Calculated properties

When the (010) surface of NiTiF8 in C2/c is calculated with r2SCAN+rVV10 (remark: the crystal distorts in a learned potential), the E$_{vac}$ − E$_{CBM}$ (semilocal DFT) is 9.10 eV and the ionisation potential from a semi-local functional is 10.66 eV.

When a (10$\bar{1}$0)-oriented surface of NaAgSc$_2$O$_4$ in P6$_3$/mmc is calculated with r2SCAN+rVV10, the E$_{vac}$ − E$_{CBM}$ (semilocal DFT) is 2.46 eV and the ionisation potential from a semi-local functional is 5.66 eV.

When a (0001)-oriented surface of InNbO$_3$ in R$\bar{3}$ is calculated with r2SCAN+rVV10, the E$_{vac}$ − E$_{CBM}$ (semilocal DFT) is 3.52 eV and the ionisation potential from a semi-local functional is 4.20 eV.

We ran r2SCAN+rVV10 on a (100)-oriented surface of NaPrTe$_2$ in I4/mcm (remark: the crystal distorts in a learned potential; 4f levels left out) and found that its E$_{vac}$ − E$_{CBM}$ (semilocal DFT) is 5.21 eV and its ionisation potential from a semi-local functional is 5.39 eV.

When a (10$\bar{1}$2)-oriented surface of Mg$_2$CdO$_3$ in P$\bar{3}$m1 is calculated with r2SCAN+rVV10, the E$_{vac}$ − E$_{CBM}$ (semilocal DFT) is 2.50 eV and the ionisation potential from a semi-local functional is 5.25 eV.

We ran r2SCAN+rVV10 on a (110)-oriented surface of ScP in F$\bar{4}$3m and found that its E$_{vac}$ − E$_{CBM}$ (semilocal DFT) is 3.69 eV and its ionisation potential from a semi-local functional is 5.57 eV.

We ran r2SCAN+rVV10 on a (0001)-oriented surface of GaAl$_3$Ge$_4$As$_4$O$_{24}$ in P$\bar{3}$ (remark: about 1.2 eV less on a face of like energy) and found that its E$_{vac}$ − E$_{CBM}$ (semilocal DFT) is 6.17 eV and its ionisation potential from a semi-local functional is 9.52 eV.

We ran r2SCAN+rVV10 on a (001)-oriented surface of Cd$_5$Zn(OH)S$_5$Cl in Pm and found that its E$_{vac}$ − E$_{CBM}$ (semilocal DFT) is 5.44 eV and its ionisation potential from a semi-local functional is 7.21 eV.

When a (100)-oriented surface of Cs$_3$BS$_3$ in P2$_1$/c is calculated with DFT (r2SCAN), the E$_{vac}$ − E$_{CBM}$ (semilocal DFT) is 0.32 eV and the ionisation potential from a semi-local functional is 3.39 eV.

When a (121)-oriented surface of Gd$_2$MgHfO$_6$ in P2$_1$/m is calculated with DFT (r2SCAN) (remark: about 1.3 eV less on a face of like energy), the E$_{vac}$ − E$_{CBM}$ (semilocal DFT) is 1.98 eV and the ionisation potential from a semi-local functional is 6.60 eV.

We ran r2SCAN+rVV10 on the (01-12) surface of Ba3W2O9 in R-3c and found that its E$_{vac}$ − E$_{CBM}$ (semilocal DFT) is 2.49 eV and its ionisation potential from a semi-local functional is 6.40 eV.

When the (001) surface of CsLiAl4Sb2Te4 in Imm2 is calculated with r2SCAN+rVV10, the E$_{vac}$ − E$_{CBM}$ (semilocal DFT) is 0.17 eV and the ionisation potential from a semi-local functional is 1.69 eV.